monoclinic HfO$_2$, substitutional W on the Hf site paired with substitutional Si on the Hf site, net spin 1 μB at charge -1 and 2 μB at charge -2, in a metastable form at charge -2; DFT-r2SCAN (remark: may be a broken-symmetry spin state; the host also self-traps holes; such energies were too low in their lab check); vertical optical emission energy, defect to valence band, charge -2 before capture 3.33 eV
fluorinated m-ZrO$_2$(-111) with 18.0 F/nm², reaction Zr* + 4 F* + THF(g) → Zr vacancy + ZrF4(THF)(g) at a top Zr atom (originally bonded to 6 F; already out on the surface, 6.4 Å from its lattice site), in a rebuilt form of the surface, 1.33 nm² cell; rev-vdW-DF2//r²SCAN+rVV10 (remark: not checked against measurements; the surface has many rebuilt forms, and lower ones may exist; the surface is metastable, as it has a lower form); total reaction energy per atom removed 1.12 eV
interstitial H near Si$_3$N$_4$ on polar GaN faces, 5.0 Å into the amorphous Si3N4 from interface 1, the Ga face, (0001), of GaN against Si3N4, bonded to 1 N at charge +1, bonded to 1 Si at charge -1; DFT-r2SCAN (remark: one site in one model; shallow levels aren't counted; its depth differs with its charge); equilibrium defect charge state across the full band gap of GaN 1 e
an adlayer of NH3 on Al/Ru-terminated RuAl(110), 1.01 nm² cell; RPBE//rev-vdW-DF2 (remark: not checked against measurements); adsorption energy per adsorbate averaged over the adlayer, 7.9 per square nanometre, negative if bound -0.01 eV